Calculated properties

A substitutional Zn atom in diamond (carbon) (spin state with total moment 1 μB for defect charge -1 and 0 μB for defect charge -2) was studied in DFT (r2SCAN), where its ΔQ (-1/-2) equals 0.58 amu^½ Å and its max. atomic displacement, -1/-2 equals 0.06 angstrom.